Computed values

## the gas-phase dissociative electron attachment e⁻ + SbH2(vinyl) → SbH2⁻ + C2H3
B2GP-PLYP-D3(BJ)//ωB97X-D3(BJ) results
remark: not checked against measurements
thermochemical threshold E_th(0 K): 1.49 eV

## gas-phase dissociative ionization e⁻ + FeMe → Fe⁺ + CH3 + 2 e⁻
r2SCAN-D4//ωB97X-D3(BJ) results
remark: not checked against measurements; a ground state's spin is unsure
thermochemical threshold E_th(0 K): 9.85 eV

## gas-phase ion-pair formation e⁻ + ZrPhCl3 → ZrPhCl2⁺ (rearranged) + Cl⁻ + e⁻
r2SCAN-D4//ωB97X-D3(BJ) results
remark: not checked against measurements
thermochemical threshold E_th(0 K): 8.16 eV

## the gas-phase dissociative electron attachment e⁻ + MoF3 → MoF2⁻ + F
r2SCAN-D4//ωB97X-D3(BJ) results
remark: not checked against measurements; a ground state's spin is unsure
thermochemical threshold E_th(0 K): 4.14 eV